{"compound": "Zr2VRe3", "space_group": "R-3m, no. 166", "method": "r2SCAN meta-GGA", "E_f [eV per atom]": -0.44}
{"compound": "TiSnF6", "space_group": "P213, no. 198", "method": "r2SCAN meta-GGA", "E_f [eV per atom]": -3.19}